First-principles data

GaAl3Sb4 in P-4m2 / GW (G0W0 from PBE) / calculated band gap 1.4 eV
hexagonal Ni3N / DFT-PBEsol / energy of formation -0.1 eV per atom
Hf2RuN3 in P-3m1 / DFT-PBE / density 12.50 g/cm³ / mean distance to the nearest neighbour 2.197 Å / lattice constant a 3.248 Å / lattice constant c 14.54 Å / mean distance from the Ru site to its 6 nearest neighbours 2.166 Å
CdCrF5 in C2/c / DFT-r2SCAN / net moment 0.0 μB per atom
Nb6InPb in Pm-3, +3% biaxial strain in the (001) plane, other dimensions held / DFT-PBEsol / density of states within about 0.2 eV of the Fermi level 1.473 states/eV per atom / energy relative to the unstrained cell 32.92 meV/atom / mean in-plane stress, positive in tension 9.261 GPa
Y2Co8GaAl in Cmmm / DFT-r2SCAN / net moment 1.0 μB per atom
FeCoO4, 2D slab, strained +2% along both in-plane axes / PBE+U / net moment 0.8 μB per atom
Y2C2N4O in C2/c, biaxially strained by +1% in the (001) plane, cell otherwise fixed / DFT-PBE / energy relative to the unstrained cell 1.623 meV/atom / mean in-plane stress, positive in tension 2.397 GPa